With r2SCAN+rVV10, we obtain for the reaction Ru(tmm)(CO)3 → Ru(tmm)(CO)2* + CO* (Ru(tmm)(CO)3 = tricarbonyl(trimethylenemethane)ruthenium) at a full inhibitor layer of 1-hexene (bound by BuCHCH2 → C6H11* + ½ H2; 2.7 per nm²) on bare Cu(111) (1.48 nm² cell) (remark: the inhibitors move aside, over an unknown barrier) a Ru–C distance of the forming or breaking bond in the activated complex of 2.55 Å, a Ru–Cu distance of the forming or breaking bond in the activated complex of 2.72 Å and a C–Cu distance of the forming or breaking bond in the activated complex of 1.86 Å.